compound & space group & case & functional & electron affinity [eV] \\
\hline
1T-HfS2 & P-3m1 & sheet, 3 layers & PBE+D3(BJ) & 5.21 \\